At the transition-state theory on HSE06-D3(BJ)//r²SCAN+rVV10 level, butanoic acid adsorbed on SiOCH model surface of methylated a-SiO2 (2.8 Si-CH3/nm², 1.4 OH/nm²) (1.45 nm² cell, gas at 10 Pa) (remark: not checked against measurements; one patch of a glass that a learned potential made; the slab may have a lower form) shows a log₁₀ of the equilibrium fractional surface coverage of the undissociated molecule at 250 °C, reactions excluded of -4.9.
According to transition-state theory on rev-vdW-DF2//r²SCAN+rVV10, 2,2,6,6-tetramethyl-3,5-heptanedione (enol) adsorbed on amorphous Si3N4 with 4.3 NH2 and 4.3 NH per 100 Å² of surface (2.33 nm² cell, gas at 10 Pa) (remark: not checked against measurements; one patch of a glass that a learned potential made; the slab has a lower form) has a log₁₀ of the equilibrium fractional surface coverage of the undissociated molecule at 250 °C, reactions excluded of -7.9.
According to transition-state theory on optB88-vdW//r²SCAN+rVV10, H2O adsorbed on a full inhibitor layer of 2,2,6,6-tetramethyl-3,5-heptanedione (enol) (bound by Hthd → C11H19O2* + ½ H2; 1.3 per nm²) on clean W(110) (1.48 nm² cell, gas at 10 Pa) (remark: r2SCAN+rVV10 missed its lab check on layers' densities and losses) has a log₁₀ of the equilibrium fractional surface coverage of the undissociated molecule at 250 °C, reactions excluded of -6.4.
According to transition-state theory on r²SCAN+rVV10, methoxytrimethylsilane adsorbed on clean Ru(0001) (1.01 nm² cell, gas at 10 Pa) has a log₁₀ of the equilibrium fractional surface coverage of the undissociated molecule at 250 °C, reactions excluded of -4.1.